r²SCAN predicts that zircon-type NbBO₄ has a D_calc of 5.23 g/cc, a decomposition energy (negative if stable) of -53 meV/atom and a cohesive energy (E_coh) of 6.80 eV/atom. When it is measured, the density is 5.27 g/cm³ (zircon type, X-ray density).

r²SCAN gives Ba₃Gd₂O₇ (I4/mmm) a volume per atom of 18 A^3/atom.

r²SCAN predicts that Ca₂Si₂AsP₃ (Cmm2) has a volume per atom of 24 A^3/atom.

HSE gives FeSeO₄ (Cmcm) a calculated smallest direct gap of 2.90 eV, a D_calc of 4.29 g/cc and a decomposition energy (negative if stable) of 85 meV/atom.

r2SCAN+U predicts that CaVO₂ (R-3m) has a maximum atomic magnetic moment μ_max of 2.20 Bohr magnetons, a saturation magnetization of 0.00 T and an energy gain of the FM state over the most stable alternative spin configuration of -129 meV per magnetic atom.

HSE gives InGaSeS (P-3m1) a calculated smallest direct gap of 2.08 eV, a calculated band gap with SOC of 2.07 eV, a D_calc of 4.34 g/cc and a decomposition energy (negative if stable) of 41 meV/atom.

HSE gives Na4ReN3 (Cc) a calculated band gap of 3.7 eV.

r²SCAN gives NaHfSe₂ (P-3m1) a volume per atom of 22 A^3/atom.

r²SCAN predicts that SrHgO₂ (R-3m) has a formation energy from the elements of -1.9 eV/atom.

HSE gives MgCd₃Te₄ (Amm2) a calculated band gap of 1.8 eV.

HSE predicts that ZnGeO₃ ilmenite has a calculated band gap of 4.4 eV.

r2SCAN+U predicts that Cu₃Co₃Te₂O₁₂ (I2₁3) has a volume per atom of 11 A^3/atom.